First-principles data

Task: estimate the r2SCAN result for VPt6Ga (P4/mmm, #123) (remark: metallic, and in good metals electrons carry most of the heat).
Answer: B/G ratio 2.76, longitudinal speed of sound 4.50 km/s, S-wave velocity V_S 2.22 km/s, Debye velocity 2.50 km/s, characteristic Debye temperature Θ 302 K and glass limit of κ_lat 0.82 W/mK